Simulation summary

optB86b-vdW run on BiGaO3 (R3c) finished: calculated density = 8.86 g/cc, energy relative to competing phases = 21 meV/atom
r²SCAN run on byströmite (magnesium antimonate) finished: bulk elastic modulus = 187 GPa
r²SCAN+rVV10 run on TaAuSe (P-3) finished: atomic volume = 18.5 Å³ per atom
r²SCAN run on Ag₂CuHf (Cmcm) finished: atomic volume = 16.9 Å³ per atom
r²SCAN+rVV10 run on ZrHfFeS₅ (P2/c) finished: magnetic moment = 0.00 Bohr magnetons per atom
r²SCAN run on InCo₃ (Cmcm) finished: calculated density = 8.94 g/cc, energy relative to competing phases = 199 meV/atom, cohesive energy E_c = 3.95 eV per atom, density of states at the Fermi level = 0.43 per eV per atom
r²SCAN+U run on Co2VO5 (Pnnm) finished: atomic volume = 12.8 Å³ per atom
r²SCAN run on Ti₂GeWN₆ (Pc) finished: enthalpy of formation = -0.96 eV per atom
r²SCAN+rVV10 run on InNbF8 (P422) finished: enthalpy of formation = -3.08 eV per atom
r²SCAN run on Ru₃Mn₄Mo (11-20) (P-6m2) finished: E_surf = 2.38 J/m2
r²SCAN run on AgNiCa₂ (Imma) finished: calculated energy band gap = 0.00 eV
r²SCAN run on Sc3Pt3SiP2 (P-62m) finished: calculated density = 9.46 g/cc, energy relative to competing phases = 37 meV/atom, cohesive energy E_c = 5.85 eV per atom, density of states at the Fermi level = 0.41 per eV per atom
r²SCAN run on MgAlH5 (P21/c), (11-1) surface finished: E_surf = 0.46 J/m2
r²SCAN run on tongbaite (trichromium dicarbide), spin polarization neglected finished: calculated density = 6.93 g/cc, cohesive energy E_c = 5.11 eV per atom, density of states at the Fermi level = 0.656 per eV per atom [experiment: Cr3C2 (Pnma): cohesive energy = 5.59 eV per atom (from measured formation heat and elemental cohesive energies); Cr3C2 (orthorhombic, Pnma): density = 6.68 g/cm³ (theoretical density)]
r²SCAN+U run on MoInMnO₄ (Imma) finished: shear modulus of elasticity = 48 GPa, Young modulus = 131 GPa
r²SCAN run on MnCuP (P-62m), (10-11) surface finished: E_surf = 0.93 J/m2